DFT results

| Crystal | Space group | Method | Result |
|---|---|---|---|
| CsLiCoBr4 | No. 11 | r2SCAN+U+rVV10 | Vzz at the Cs nucleus -1.32 ×10²¹ V/m²; η of the EFG at Cs 0.10; magnitude of the Cs quadrupole coupling constant 0.110 MHz; Cs NQR frequency ν_NQR (highest line) 0.023 MHz; Vzz at the Li nucleus -0.011 ×10²¹ V/m²; η of the EFG at Li 0.79 |
| BaGd2Te4 | No. 62 | r2SCAN+rVV10 | Vzz at the Ba nucleus -0.77 ×10²¹ V/m²; η of the EFG at Ba 0.93; magnitude of the Ba quadrupole coupling constant 4.42 MHz; Ba NQR frequency ν_NQR (highest line) 2.51 MHz |
| CaPd9Sb2 | No. 123 | r2SCAN | Vzz at the Ca nucleus 0.83 ×10²¹ V/m²; η of the EFG at Ca 0.00; magnitude of the Ca quadrupole coupling constant 0.821 MHz; Ca NQR frequency ν_NQR (highest line) 0.176 MHz; Vzz at the Sb nucleus -1.17 ×10²¹ V/m²; η of the EFG at Sb 0.00 |
| CrSeS | No. 164 | r2SCAN+rVV10 | Vzz at the S nucleus -5.54 ×10²¹ V/m²; η of the EFG at S 0.05; magnitude of the S quadrupole coupling constant 9.29 MHz; S NQR frequency ν_NQR (highest line) 4.65 MHz |
| Sc4Ti2Ge3N3 | No. 15 | r2SCAN | Vzz at the Ti nucleus 1.72 ×10²¹ V/m²; η of the EFG at Ti 0.32; magnitude of the Ti quadrupole coupling constant 10.3 MHz; Ti NQR frequency ν_NQR (highest line) 2.18 MHz |
| Sc6SnSe4 | No. 63 | r2SCAN | Vzz at the Sn nucleus -3.80 ×10²¹ V/m²; η of the EFG at Sn 0.52 |
| Mg2Rh5ZnSi2 | No. 127 | r2SCAN | Vzz at the Mg nucleus -0.75 ×10²¹ V/m²; η of the EFG at Mg 0.95; magnitude of the Mg quadrupole coupling constant 3.59 MHz; Mg NQR frequency ν_NQR (highest line) 0.958 MHz; Vzz at the Zn nucleus 0.92 ×10²¹ V/m²; η of the EFG at Zn 0.00 |
| RbBaFe2Br8 | No. 2 | r2SCAN+U+rVV10 | Vzz at the Rb nucleus -2.11 ×10²¹ V/m²; η of the EFG at Rb 0.69; magnitude of the Rb quadrupole coupling constant 6.82 MHz; Rb NQR frequency ν_NQR (highest line) 3.67 MHz; Vzz at the Ba nucleus 5.70 ×10²¹ V/m²; η of the EFG at Ba 0.60 |